Calculated properties

Compound; Symmetry; Method; Result
LaPt2Al; Pnma, orthorhombic; r2SCAN meta-GGA; "absorptive part of the interband relative permittivity at 3 eV 13; absorptive part of the interband relative permittivity at 5 eV 7.1"
Ca3PtSn3Ge2; P-62m, hexagonal; r2SCAN meta-GGA; "absorptive part of the interband relative permittivity at 3 eV 12; absorptive part of the interband relative permittivity at 5 eV 7.9"
Y2Rh3PtSi4; P-4m2, tetragonal; r2SCAN meta-GGA; "absorptive part of the interband relative permittivity at 3 eV 8.9; absorptive part of the interband relative permittivity at 5 eV 7.4"
YNiAuSi2; I-4m2; r2SCAN meta-GGA; "absorptive part of the interband relative permittivity at 3 eV 15; absorptive part of the interband relative permittivity at 5 eV 9.2"
CuAuGa2Te4; I-42m, tetragonal; r2SCAN+rVV10; "absorptive part of the interband relative permittivity at 0.5 eV 3.4; absorptive part of the interband relative permittivity at 0.75 eV 3.8; absorptive part of the interband relative permittivity at 1 eV 5.4; absorptive part of the interband relative permittivity at 1.25 eV 7.7; absorptive part of the interband relative permittivity at 1.5 eV 8.1; absorptive part of the interband relative permittivity at 2 eV 5.5"
Pd2Pt2SeS3; P-4m2; r2SCAN meta-GGA; "absorptive part of the interband relative permittivity at 3 eV 15; absorptive part of the interband relative permittivity at 5 eV 6.1"
Mo4GaSiC2; P-6m2, hexagonal; r2SCAN meta-GGA; "absorptive part of the interband relative permittivity at 0.5 eV 58; absorptive part of the interband relative permittivity at 0.75 eV 30; absorptive part of the interband relative permittivity at 1 eV 34; absorptive part of the interband relative permittivity at 1.25 eV 29; absorptive part of the interband relative permittivity at 1.5 eV 29; absorptive part of the interband relative permittivity at 2 eV 22"
Y3Sc2Al3; Immm, orthorhombic; r2SCAN meta-GGA; "absorptive part of the interband relative permittivity at 3 eV 15; absorptive part of the interband relative permittivity at 5 eV 5.1"